DFT results

r2SCAN+rVV10 run on non-crystalline Sc2O3, one H2 molecule, at one cell's bottleneck, in a ring of 4 Sc and 4 O atoms, centred 1.6 Å from the nearest atom of the undisturbed glass, closest contact H to O 1.69 Å, at the transition state (remark: a learned potential made the glass; for the intact gas, which may also react with the glass; the top is approximate, as no saddle converged) finished: highest harmonic frequency of the guest (host atoms fixed) = 3860 cm^-1, harmonic wavenumber ν̃ of the 2nd highest guest mode in a rigid glass matrix = 1250 cm^-1, 3rd highest harmonic eigenfrequency of the guest with the glass immobilised = 1040 cm^-1, 4th highest guest harmonic frequency in the frozen-host approximation = 840 cm^-1, 5th highest guest harmonic frequency in the frozen-host approximation = 640 cm^-1
r2SCAN+rVV10 run on amorphous Ga2O3, one Ar atom, at one cell's bottleneck, in a ring of 5 Ga and 5 O atoms, centred 1.67 Å from the nearest atom of the undisturbed glass, closest contact Ar to O 2.36 Å, at the transition state (remark: a learned potential made the glass; bonds of the glass change; a lower path may be missing; the top is approximate, as no saddle converged) finished: highest harmonic frequency of the guest (host atoms fixed) = 350 cm^-1, harmonic wavenumber ν̃ of the 2nd highest guest mode in a rigid glass matrix = 260 cm^-1
r2SCAN+rVV10 run on non-crystalline Y2Si2O7, one N2 molecule, at one cell's bottleneck, in a ring of 4 Y, 2 Si and 6 O atoms, centred 1.15 Å from the nearest atom of the undisturbed glass, closest contact N to O 2.32 Å, at the transition state (remark: a learned potential made the glass; bonds of the glass change; a lower path may be missing) finished: highest harmonic frequency of the guest (host atoms fixed) = 2420 cm^-1, harmonic wavenumber ν̃ of the 2nd highest guest mode in a rigid glass matrix = 380 cm^-1, 3rd highest harmonic eigenfrequency of the guest with the glass immobilised = 340 cm^-1, 4th highest guest harmonic frequency in the frozen-host approximation = 270 cm^-1, 5th highest guest harmonic frequency in the frozen-host approximation = 220 cm^-1
r2SCAN+rVV10 run on amorphous SiO2 of ordinary density, built by bond switching, one NO molecule, at one cell's lowest site, centred 2.8 Å from the nearest atom of the undisturbed glass, closest contact N to O 2.82 Å, at rest (remark: the glass is a bond-switching model; the search can miss sites where the gas takes an electron or reacts) finished: highest harmonic frequency of the guest (host atoms fixed) = 1980 cm^-1, harmonic wavenumber ν̃ of the 2nd highest guest mode in a rigid glass matrix = 130 cm^-1, 3rd highest harmonic eigenfrequency of the guest with the glass immobilised = 130 cm^-1, 4th highest guest harmonic frequency in the frozen-host approximation = 110 cm^-1, 5th highest guest harmonic frequency in the frozen-host approximation = 90 cm^-1, 6th highest guest harmonic frequency in the frozen-host approximation = 50 cm^-1
r2SCAN+rVV10 run on amorphous TiSi2O6, one CO2 molecule, at one cell's bottleneck, in a ring of 3 Ti, 5 Si and 8 O atoms, centred 2.22 Å from the nearest atom of the undisturbed glass, closest contact O to O 2.50 Å, at the transition state (remark: a learned potential made the glass; bonds of the glass change; for the intact gas, which may also react with the glass; counted from a lower form of the glass) finished: 7th highest guest harmonic frequency in the frozen-host approximation = 210 cm^-1, 8th highest guest harmonic frequency in the frozen-host approximation = 110 cm^-1
r2SCAN+rVV10 run on non-crystalline As2Se3, one H2O molecule, at the TS, bottleneck of one cell, d(center–nearest atom) = 2.18 Å in the unperturbed host, guest–host d_min = 2.22 Å for H···Se (remark: a learned potential made the glass; a lower path may be missing) finished: 7th highest guest harmonic frequency in the frozen-host approximation = 250 cm^-1, 8th highest guest harmonic frequency in the frozen-host approximation = 220 cm^-1
r2SCAN+rVV10 run on non-crystalline GeS2, one NH3 molecule, at rest in the lowest-energy site of one cell, centered 2.81 Å from the nearest atom of the pristine glass, shortest contact N–Ge 2.00 Å (remark: a learned potential made the glass; bonds of the glass change) finished: highest harmonic frequency of the guest (host atoms fixed) = 3420 cm^-1, harmonic wavenumber ν̃ of the 2nd highest guest mode in a rigid glass matrix = 3350 cm^-1, 3rd highest harmonic eigenfrequency of the guest with the glass immobilised = 3160 cm^-1, 4th highest guest harmonic frequency in the frozen-host approximation = 1600 cm^-1, 5th highest guest harmonic frequency in the frozen-host approximation = 1570 cm^-1, 6th highest guest harmonic frequency in the frozen-host approximation = 1320 cm^-1